monoclinic Ni6(P3O10)(P2O7)2 (space group P2_1/m) by r²SCAN+U (remark: the magnetic order is undecided) => net magnetic moment μ 0.32 μ_B/atom
monoclinic Ba2SiSe4 (space group P2_1/m) by r²SCAN+rVV10 => net magnetic moment μ 0.00 μ_B/atom
Fe3Zn (space group Cmmm) by DFT-r2SCAN (remark: the magnetic order is undecided) => net magnetic moment μ 0.00 μ_B/atom
CrCoIr2 (space group Pmm2) by DFT-r2SCAN (remark: the magnetic order is undecided) => net magnetic moment μ 0.08 μ_B/atom